We ran hybrid DFT (HSE06) on vanadium (V, which isn't a vacancy) on Ti's site in anatase TiO2 in I41/amd (charge +2, spin 1/2, about C1 symmetry, nucleus: Ti with 6 O at 1.88 to 2.23 Å, 2.23 Å from the atom with the most spin) (remark: not checked against measurements; a lower, rearranged state exists; the sign means little, as η is near 1) and found that its nuclear quadrupole coupling constant CQ of ⁴⁷Ti is 24.0 MHz and its quadrupolar asymmetry parameter ηQ is 0.92. We ran r²SCAN on HSE06 geometries on S on N's site next to Ti on Al's site in wurtzite AlN in P63mc (charge +1, spin 1/2, about Cs symmetry, nucleus: Ti with 4 N at 1.91 to 2.38 Å and 1 S at 2.36 Å, part of the defect and with the most spin) (remark: not checked against measurements) and found that its nuclear quadrupole coupling constant CQ of ⁴⁷Ti is -28.7 MHz. We ran hybrid DFT (HSE06) on C on O's site next to Ti on In's site in bixbyite In2O3 in Ia-3 (charge +2, spin 1/2, on the In site with 6 O at a mean 2.19 Å, about C1 symmetry, nucleus: Ti with 5 O at 1.97 to 2.07 Å and 1 C at 1.99 Å, part of the defect, 1.99 Å from the atom with the most spin) (remark: not checked against measurements) and found that its nuclear quadrupole coupling constant CQ of ⁴⁷Ti is -38.0 MHz and its quadrupolar asymmetry parameter ηQ is 0.43.